First-principles data

According to DFT (PBE), orthorhombic TiMo₅Co₄Si₆ (space group No. 38) has a density of 7.337 g/cm³, a mean distance to the nearest neighbour of 2.337 Å, a lattice constant a of 12.11 Å, a lattice constant b of 3.555 Å, a lattice constant c of 9.796 Å and a mean distance from Ti to its 15 nearest neighbours of 2.899 Å.